Simulation summary

Calculations on TiIr6Zn5 (Cmmm) with DFT-r2SCAN yield a ΔH<sub>f</sub> of -0.41 eV atom⁻¹. With r2SCAN+rVV10, we obtain for TeSeF (P-1) a ΔH<sub>f</sub> of -0.83 eV atom⁻¹. With r2SCAN+rVV10, we obtain for Rb<sub>2</sub>PuI<sub>2</sub>Cl<sub>4</sub> (C2/m, No. 12) a ΔH<sub>f</sub> of -1.99 eV atom⁻¹. With DFT-r2SCAN, we obtain for K<sub>3</sub>PtF<sub>7</sub> (P4/mbm, No. 127) a ΔH<sub>f</sub> of -2.46 eV atom⁻¹. With r2SCAN+U, we obtain for SrMnO<sub>3</sub> (P6<sub>3</sub>mc, No. 186) a ΔH<sub>f</sub> of -2.50 eV atom⁻¹. Calculations on Rb<sub>2</sub>VTe<sub>2</sub>S (P-1, No. 2) with r2SCAN+rVV10 yield a ΔH<sub>f</sub> of -1.07 eV atom⁻¹. Calculations on K3Ho3NpS8 (R-3m) with r2SCAN+rVV10 yield a ΔH<sub>f</sub> of -2.13 eV atom⁻¹. With r2SCAN+rVV10, we obtain for Cs4HfTe4 (I-42m) a ΔH<sub>f</sub> of -1.25 eV atom⁻¹. With r2SCAN+rVV10, we obtain for C<sub>13</sub>H<sub>12</sub>Br<sub>2</sub>N<sub>2</sub>Zn (P-1, No. 2) a ΔH<sub>f</sub> of -0.12 eV atom⁻¹. Calculations on Tl2CaCuCl6 (P4/mmm) with r2SCAN+rVV10 yield a ΔH<sub>f</sub> of -1.53 eV atom⁻¹. Calculations on YAg3Zn (P21/m) with DFT-r2SCAN yield a ΔH<sub>f</sub> of -0.23 eV atom⁻¹. With r2SCAN+rVV10, we obtain for KCaPuBr<sub>6</sub> (P-31c, No. 163) a ΔH<sub>f</sub> of -2.06 eV atom⁻¹. Calculations on ScMg<sub>14</sub>Zn (P4/mmm, No. 123) with DFT-r2SCAN yield a ΔH<sub>f</sub> of 0.01 eV atom⁻¹. With DFT-r2SCAN, we obtain for Cr<sub>3</sub>PtN (P-4m2, No. 115) a ΔH<sub>f</sub> of -0.52 eV atom⁻¹. With DFT-r2SCAN, we obtain for CsNa<sub>2</sub>HgF<sub>6</sub> (C2/m, No. 12) a ΔH<sub>f</sub> of -2.28 eV atom⁻¹. Calculations on Cr<sub>2</sub>Mn<sub>3</sub>C<sub>2</sub> (C2/c, No. 15) with DFT-r2SCAN yield a ΔH<sub>f</sub> of 0.05 eV atom⁻¹.